We ran r2SCAN meta-GGA on an O vacancy near the interface of amorphous Y2O3 on amorphous SiO2 (2.7 Å into the amorphous Y2O3 from interface 1, at a site bonded to 4 Y) (remark: one site in one model; a metastable level in HSE06; a nearby site is lower; a lower state of another sort isn't counted; the same calculation in HSE06 missed its lab check) and found that its (+1/0) charge transition level above the a-Y2O3 VBM is 2.91 eV.